According to r²SCAN, Fe2Mn3Pt2Ni (Pmm2, orthorhombic) (+3% isotropic strain within the (001) plane) has a magnetic moment of 2.17 μB/atom.
At the HSE06 level, Nb10W (C2/m, monoclinic) shows a formation energy of 0.00 eV/atom.